DFT results

Calculations on Ba2IrO4 (space group I4/mmm) (-1.5% uniaxial strain along [110]) with optB88-vdW yield a density of electronic states g(E) within roughly 0.2 eV on either side of the Fermi level of 0.554 states/eV per atom, an elastic strain energy of 1.863 meV atom⁻¹ and a uniaxial stress (+ tensile, − compressive) of -2.724 GPa. Calculations on tetragonal CdZnSe2 (space group I-42d) with MS2 (remark: doubtful: it includes the strain energy of another functional's geometry) yield an E_f of -0.61 eV atom⁻¹. With PET-OMat-S (machine-learned potential), we obtain for stannite Ag2ZnGeS4 an elastic constant C44 of 29.76 GPa, a Poisson's ratio (Hill) of 0.337, a longitudinal sound speed in the polycrystalline material of 4.410 km/s, a polycrystalline transverse sound velocity of 2.188 km/s and a Debye temperature ΘD from the average sound velocity of 260.8 K. Calculations on trigonal TaMoSe2Te2 (space group P3m1) (biaxially strained by +0.8% in the (0001) plane) with rVV10 yield a density of electronic states g(E) within roughly 0.2 eV on either side of the Fermi level of 0.534 states/eV per atom, an elastic strain energy of 1.493 meV atom⁻¹ and a ⟨σ∥⟩ (tension positive) of 1.206 GPa. Calculations on Al3GaN2AsP (space group Cm) with N12 yield an E_f of -0.42 eV atom⁻¹. With r2SCAN, we obtain for monoclinic Nb3W2Mo (space group P2/m) (remark: without LO-TO splitting) a highest phonon wavenumber at q = 0 (without LO–TO splitting) of 244 cm-1. Calculations on rhombohedral Hg2Zn3Se4Te (space group R3m) (biaxially strained by -1% in the (0001) plane) with r2SCAN (remark: without LO-TO splitting) yield a highest phonon wavenumber at q = 0 (without LO–TO splitting) of 232 cm-1. Calculations on MoSi4C5 (space group P3m1) with PBEsol yield a density of electronic states g(E) within roughly 0.2 eV on either side of the Fermi level of 0.170 states/eV per atom, a Hill shear modulus of 127.8 GPa, an isotropic Young's modulus in the Voigt–Reuss–Hill (VRH) scheme of 321.8 GPa, an elastic constant C11 of 431.7 GPa, an elastic constant C12 of 125.9 GPa and an elastic constant C13 of 100.1 GPa. Calculations on Sc2PBi (space group P63/mmc) (+1.5% biaxial strain in the (11-20) plane) with r2SCAN+SOC yield a computed bandgap of 0.00 eV. Calculations on hexagonal SbSeCl (space group P63mc) with LDA yield an E_f of -0.60 eV atom⁻¹. With PBEsol, we obtain for tetragonal GaAl4As4Sb (space group I-4m2) a bulk modulus K of 67 GPa. Calculations on cubic CsCu (space group Pm-3m) with SCAN yield an average volume per atom of 39.0 Å3/atom. With r2SCAN+SOC, we obtain for SrCa2Au3 (space group P4/mmm) (on the lattice of SrCa2Zn3) a density of electronic states g(E) within roughly 0.2 eV on either side of the Fermi level of 0.645 states/eV per atom. Calculations on cubic HfFe5 (space group F-43m) (pressure: 5 GPa) with HISS yield a density of electronic states g(E) within roughly 0.2 eV on either side of the Fermi level of 0.166 states/eV per atom, a near-EF spin polarization of 35.38 % and a max. atomic spin moment ms of 3.176 μB. Calculations on Na2BrCl (space group Cmmm) with AM05 (remark: without LO-TO splitting) yield a highest phonon wavenumber at q = 0 (without LO–TO splitting) of 197 cm-1. With HSEsol, we obtain for CsBaCO3F (space group P-6m2) a computed minimum direct band gap of 5.810 eV.